Computed values

A sheet of YCI was studied in DFT (LDA), where its electronic density of states near the Fermi level (within about 0.2 eV) equals 0.282 states/eV per atom.
distrontium iridium tetroxide (space group I4/mmm) was studied in DFT (r2SCAN), where its electronic density of states near the Fermi level (within about 0.2 eV) equals 0.492 states/eV per atom.
TaVS$_{5}$ (space group I4mm) was studied in DFT (r2SCAN), where its electronic density of states near the Fermi level (within about 0.2 eV) equals 0.541 states/eV per atom.
AgCu$_{2}$Al (space group F-43m) was studied in DFT (r2SCAN), where its electronic density of states near the Fermi level (within about 0.2 eV) equals 0.261 states/eV per atom and its mean Fermi velocity ⟨v$_{F}$⟩ equals 12.72 10⁵ m/s.
Ge$_{2}$V$_{2}$O$_{5}$ (space group P-3m1) was studied in DFT (LDA), where its electronic density of states near the Fermi level (within about 0.2 eV) equals 0.447 states/eV per atom, its spin polarisation of the electronic states near the Fermi level equals 58.37 % and its largest single-site spin moment (m$_{max}$) equals 1.050 Bohr magnetons.
1T-PtSe2 (space group P-3m1) (+2% uniaxial strain along [0001]) was studied in DFT (r2SCAN), where its electronic density of states near the Fermi level (within about 0.2 eV) equals 0.188 states/eV per atom and its mean Fermi velocity ⟨v$_{F}$⟩ equals 4.372 10⁵ m/s.
Within DFT-PBEsol, PbSi$_{2}$C$_{2}$Sn (space group P3m1) is found to have an electronic density of states near the Fermi level (within about 0.2 eV) of 0.315 states/eV per atom.
Within DFT (r2SCAN), TiTaC$_{2}$ (space group C2/m) is found to have an electronic density of states near the Fermi level (within about 0.2 eV) of 0.274 states/eV per atom.
rock-salt hafnium nitride (+2.25% equibiaxial strain in (001)) was studied in PBE+rVV10L, where its electronic density of states near the Fermi level (within about 0.2 eV) equals 0.318 states/eV per atom, its mean Fermi velocity ⟨v$_{F}$⟩ equals 10.32 10⁵ m/s, its strain-induced change in total energy equals 22.58 meV atom⁻¹ and its mean biaxial stress (tension positive) equals 13.20 GPa.
HfTiB2 (space group Pmc21) (+2% uniaxial strain along [100], other dimensions held) was studied in DFT-PBEsol, where its electronic density of states near the Fermi level (within about 0.2 eV) equals 0.504 states/eV per atom, its strain-induced change in total energy equals 6.971 meV atom⁻¹ and its uniaxial stress (tension positive) equals 9.531 GPa.
Within RPBE, RuNi$_{3}$Si$_{4}$ (space group Pm) is found to have an electronic density of states near the Fermi level (within about 0.2 eV) of 0.229 states/eV per atom.
InGa3P2Sb2 (space group R3m) was studied in DFT-PBE, where its electronic density of states near the Fermi level (within about 0.2 eV) equals 0.043 states/eV per atom.
CsCl-type ruthenium aluminide (ε_[110] = +2.4%, uniaxial) was studied in WC+SOC, where its electronic density of states near the Fermi level (within about 0.2 eV) equals 0.806 states/eV per atom and its mean Fermi velocity ⟨v$_{F}$⟩ equals 5.364 10⁵ m/s.
Within DFT-PBEsol, HfMoN2 (space group P-6m2) (-3% biaxial strain in the (0001) plane) is found to have an electronic density of states near the Fermi level (within about 0.2 eV) of 0.341 states/eV per atom, a mean Fermi velocity ⟨v$_{F}$⟩ of 4.864 10⁵ m/s, a strain-induced change in total energy of 45.16 meV atom⁻¹ and a mean biaxial stress (tension positive) of -21.21 GPa.
Within DFT-PBEsol, Li2MgTl (space group Fm-3m) is found to have an electronic density of states near the Fermi level (within about 0.2 eV) of 0.304 states/eV per atom and a mean Fermi velocity ⟨v$_{F}$⟩ of 10.16 10⁵ m/s.
Within DFT-PBEsol, NbMoN$_{2}$ (space group P-3m1) (+1.5% shear, axes [1-100] and [0001]) is found to have an electronic density of states near the Fermi level (within about 0.2 eV) of 0.386 states/eV per atom, a strain-induced change in total energy of 2.012 meV atom⁻¹ and a σ$_{shear}$ of 4.240 GPa.
Within DFT (LDA), SnGe3Te4 (space group Pm) (-3% biaxial strain in the (001) plane) (remark: doubtful) is found to have an electronic density of states near the Fermi level (within about 0.2 eV) of 0.101 states/eV per atom.
ZrCo$_{2}$ (space group Fd-3m) (biaxially strained by +1.5% in the (001) plane, cell otherwise fixed) was studied in DFT (r2SCAN), where its electronic density of states near the Fermi level (within about 0.2 eV) equals 1.268 states/eV per atom, its strain-induced change in total energy equals 8.304 meV atom⁻¹ and its mean biaxial stress (tension positive) equals 6.283 GPa.
Within DFT (r2SCAN), SnGe$_{5}$ (space group Imm2) is found to have an electronic density of states near the Fermi level (within about 0.2 eV) of 0.009 states/eV per atom.
Within DFT (r2SCAN), PdNiZn$_{2}$ (space group Pmmm) (+3.6% shear, axes [100] and [001]) is found to have an electronic density of states near the Fermi level (within about 0.2 eV) of 0.268 states/eV per atom, a mean Fermi velocity ⟨v$_{F}$⟩ of 8.087 10⁵ m/s, a strain-induced change in total energy of 3.180 meV atom⁻¹ and a σ$_{shear}$ of 2.383 GPa.
Within optB88-vdW, AlW$_{7}$ (space group Cmmm) is found to have an electronic density of states near the Fermi level (within about 0.2 eV) of 0.485 states/eV per atom.
AuAg (space group Pm-3m) was studied in DFT (LDA), where its electronic density of states near the Fermi level (within about 0.2 eV) equals 0.282 states/eV per atom and its energy relative to the CuPt-type phase equals 20.91 meV atom⁻¹.
A 2D slab of CuGaSeTe was studied in DFT-PBEsol, where its electronic density of states near the Fermi level (within about 0.2 eV) equals 0.584 states/eV per atom.
Within PBE+D3(BJ), CdMnAsCl (space group P-6m2) (remark: doubtful) is found to have an electronic density of states near the Fermi level (within about 0.2 eV) of 0.122 states/eV per atom and a spin polarisation of the electronic states near the Fermi level of -18.77 %.